{"compound": "orthorhombic PtNiCo₅Fe₇", "space_group": "Amm2", "method": "EAM (force field)", "remark": "doubtful: the cell and its end members may not have kept one structure", "mixing enthalpy with respect to Cmmm Fe₇Co₅Ni₂ and Cmmm Fe₇Co₅Pt₂ [meV atom⁻¹]": -2.678}